Calculations on substitutional N on the O site (N_O) (site 3 of 3) in BaSrNb2O6 in P4/mmm, No. 123 (16.7% N substitution) with revPBE yield a N(E) within ~0.4 eV of E_F of 0.192 states/eV per atom.
Calculations on PtZn2 in Fm-3m, No. 225 with GGA-PBE yield a N(E) within ~0.4 eV of E_F of 0.314 states/eV per atom.
With revPBE, we obtain for SrAuSi3 in I4mm, No. 107 a N(E) within ~0.4 eV of E_F of 0.284 states/eV per atom.
With vdW-DF-C09, we obtain for a neutral Pb-on-Ge antisite (Pb_Ge) in PbGe in F-43m, No. 216 (32-atom simulation cell) a N(E) within ~0.4 eV of E_F of 0.183 states/eV per atom.
Calculations on ZrAg in R-3m with DFT-LDA yield a N(E) within ~0.4 eV of E_F of 0.958 states/eV per atom.
Calculations on Zr2TiN3 in Immm, No. 71 with DFT-LDA yield a N(E) within ~0.4 eV of E_F of 0.396 states/eV per atom.
Calculations on C15 ScAl2 in Fd-3m with r²SCAN (remark: doubtful) yield a N(E) within ~0.4 eV of E_F of 0.500 states/eV per atom.
Calculations on substitutional Sn on the Al site (Sn_Al) (12-fold site) in Pt3Zn3Al2 in Pm, No. 6 (1-in-8 replacement) with DFT-LDA yield a N(E) within ~0.4 eV of E_F of 0.294 states/eV per atom.
Calculations on a neutral P-on-Mo antisite (P_Mo) (site 2 of 2) in MoP in P63/mmc, No. 194 (32-atom simulation cell) with LAK yield a N(E) within ~0.4 eV of E_F of 0.392 states/eV per atom.
With r²SCAN, we obtain for Hf3NbC4 in R-3m, No. 166 a N(E) within ~0.4 eV of E_F of 0.211 states/eV per atom.
Calculations on S substituting for N (site 1 of 2) in gamma-Nb4N3 in I4/mmm (1 in 15) with GGA-PBE yield a N(E) within ~0.4 eV of E_F of 0.433 states/eV per atom.
With GGA-PBEsol, we obtain for substitutional B on the C site (B_C) (site 1 of 2) in TaC in P63mc, No. 186 (1-in-16 replacement) a N(E) within ~0.4 eV of E_F of 0.360 states/eV per atom.
With GGA-PBEsol, we obtain for a neutral Ti vacancy in TiNbC2 in P4/mmm (32-atom cell) a N(E) within ~0.4 eV of E_F of 0.283 states/eV per atom.
Calculations on rock-salt LaSb in Fm-3m, No. 225 with GGA-PBEsol yield a N(E) within ~0.4 eV of E_F of 0.196 states/eV per atom.
Calculations on substitutional O on the N site (O_N) (site 4 of 4) in Ga5AlN4P2 in P3m1, No. 156 (8.33% O substitution) with r²SCAN yield a N(E) within ~0.4 eV of E_F of 0.066 states/eV per atom.
Calculations on YHfTi2 in Pmm2, No. 25 with PW91 yield a N(E) within ~0.4 eV of E_F of 1.337 states/eV per atom.
Calculations on Au4Ga2Sn4BiSb in P-42m, No. 111 with r²SCAN (remark: doubtful) yield a N(E) within ~0.4 eV of E_F of 0.460 states/eV per atom.
With DFT-LDA, we obtain for Mo substituting for V in rock-salt VC in Fm-3m (1 in 16) a N(E) within ~0.4 eV of E_F of 0.570 states/eV per atom.
Calculations on Sr2ZrNbO6 in P4/m, No. 83 with GGA-PBEsol yield a N(E) within ~0.4 eV of E_F of 0.226 states/eV per atom.
With GGA-PBEsol, we obtain for TaMoN2 in P3m1, No. 156 a N(E) within ~0.4 eV of E_F of 0.367 states/eV per atom.
With SCAN, we obtain for substitutional Ta on the Nb site (Ta_Nb) (site 5 of 5) in TiNb7N8 in Pmm2, No. 25 (7.14% Ta substitution) a N(E) within ~0.4 eV of E_F of 0.265 states/eV per atom.
With GFN1-xTB (tight binding), we obtain for substitutional Sb on the Nb site (Sb_Nb) (next to 3 S and 3 Se) in Nb2Mo2SSe7 in P3m1, No. 156 (16.7% Sb substitution) (remark: doubtful: it relaxed to a cell whose proportions differ from the given one's by over 8%) a N(E) within ~0.4 eV of E_F of 0.451 states/eV per atom.
With LAK, we obtain for a neutral La vacancy in LaPd2Zn in P63/mmc (32-atom cell) a N(E) within ~0.4 eV of E_F of 0.423 states/eV per atom.
Calculations on substitutional Se on the N site (Se_N) in TaNbCN in P3m1, No. 156 (11.1% Se substitution) with GGA-PBEsol yield a N(E) within ~0.4 eV of E_F of 0.476 states/eV per atom.